DFT results

a free-standing (010) film of 6 cation layers cut from polar orthorhombic (Pca21) ZrO2, polar axis c, with 2 × (O replaced by NH) on each face per 27 Å² cell | r²SCAN on r²SCAN+rVV10 geometries (remark: not checked against measurements; sensitive to the arrangement of H) | absolute value of the vacuum-level discontinuity across the film: 0.00 eV